DFT results

- CdZnS2 (cadmium zinc sulfide) (P-4m2): GGA-PBEsol bulk modulus 70 GPa
- ScIr6AsP3 (P-6): GGA-PBE calculated band gap 0.00 eV
- SnGe5Se2Te4 (Cm), -1% uniaxial deformation along [001]: GGA-PBE volume 27.1 Å³/atom
- Sr3HfMn2O9 (P4/mmm), on the lattice of Sr3HfTi2O9: GGA-PBE net moment 0.42 μB/atom